Relaxed structures from a DFT study of the gas-phase reaction Hf(CH3O)3Cp + SiH(OSiH3)3 → HfH(CH3O)2Cp + Si(OCH3)(OSiH3)3; second reactant: a molecular model of a hydride, surface modeled: silica

They can include metastable forms and fragments. Learned potentials proposed many of the starting structures.

The reactants' complex (8 C, 24 H, 1 Hf, 6 O and 4 Si atoms, singlet), relaxed in ωB97X-D3(BJ):
43
pbc="F F F"
Hf -0.339 0.921 -1.002
C 1.194 2.146 1.571
H 0.406 2.26 2.332
H 1.254 3.053 0.954
H 2.158 1.983 2.08
O 0.911 1.04 0.734
C -0.176 4.114 -1.609
H 0.288 4.809 -0.884
H 0.211 4.365 -2.613
H -1.266 4.306 -1.61
O 0.11 2.792 -1.284
C 0.193 -0.315 -4.005
H -0.805 -0.714 -4.267
H 0.915 -1.15 -4.062
H 0.474 0.433 -4.767
O 0.191 0.252 -2.735
C -2.251 0.785 0.646
H -2.01 0.814 1.708
C -2.502 1.898 -0.19
H -2.49 2.944 0.116
C -2.717 1.419 -1.51
H -2.912 2.032 -2.391
C -2.624 0.003 -1.482
H -2.728 -0.665 -2.337
C -2.334 -0.387 -0.153
H -2.192 -1.408 0.203
Si 0.375 -2.569 -0.809
H 1.673 -3.18 -1.166
H -0.428 -2.403 -2.046
H -0.411 -3.411 0.117
O 0.568 -1.012 -0.224
Si 1.312 -0.659 1.288
H 2.717 -0.216 1.488
O 1.655 -2.339 1.48
Si 2.951 -3.15 2.056
H 2.498 -4.466 2.574
H 3.949 -3.378 0.976
H 3.611 -2.395 3.156
O 0.266 -0.533 2.565
Si -0.279 -1.741 3.537
H -1.067 -2.739 2.768
H -1.174 -1.106 4.54
H 0.823 -2.43 4.256

An intermediate (8 C, 24 H, 1 Hf, 6 O and 4 Si atoms, singlet), relaxed in ωB97X-D3(BJ):
43
pbc="F F F"
Hf 0.332 -0.879 1.261
C 0.326 -2.357 -1.603
H -0.471 -2.562 -2.332
H 0.497 -3.245 -0.979
H 1.25 -2.086 -2.137
O -0.078 -1.28 -0.766
C 0.996 -3.943 2.187
H 1.035 -4.728 1.41
H 0.371 -4.315 3.018
H 2.022 -3.791 2.571
O 0.471 -2.762 1.668
C -2.011 0.606 2.927
H -2.495 1.205 2.134
H -2.803 0.117 3.52
H -1.462 1.298 3.591
O -1.153 -0.349 2.378
C 2.815 -0.866 1.578
H 3.327 -1.828 1.56
C 2.234 -0.254 2.722
H 2.237 -0.656 3.735
C 1.651 0.974 2.311
H 1.119 1.678 2.951
C 1.852 1.107 0.916
H 1.515 1.938 0.298
C 2.568 -0.033 0.461
H 2.852 -0.231 -0.572
Si -3.123 0.285 -3.056
H -3.937 -0.827 -3.612
H -3.997 1.126 -2.199
H -2.595 1.098 -4.18
O -1.911 -0.414 -2.187
Si -0.673 0.333 -1.402
H -0.715 0.603 0.109
O 0.735 0.54 -2.245
Si 1.219 1.902 -3.031
H 2.555 1.592 -3.608
H 1.382 3.043 -2.09
H 0.3 2.285 -4.129
O -1.243 1.937 -1.641
Si -1.653 3.143 -0.627
H -2.976 2.894 0.009
H -1.711 4.416 -1.386
H -0.651 3.282 0.47
